Calculated properties

With HSE06 on r2SCAN geometries, we obtain for an O atom (neighbours Ga at 1.91 Å (which has 4 O), Zn at 1.97 Å (4 O), Zn at 2.04 Å (4 O), In at 2.32 Å (4 O); 3.29 Å from the defect) at an O vacancy holding one H (charge 0; as H on metal; the missing O was bonded to 1 In, 1 Ga and 1 Zn; nearest metals Zn at 2.1 Å, Ga at 2.2 Å, In at 2.3 Å, Zn at 2.8 Å and In at 3.0 Å) in a-InGaZnO<sub>4</sub> (low density, 5.24 g/cc) (remark: a learned potential made the glass; this form is never the stable one in HSE06) a s-channel spin population in the atom's projector augmented-wave sphere of 0.013 electrons and a n<sub>p</sub>↑ − n<sub>p</sub>↓ within the atomic PAW sphere of 0.061 electrons.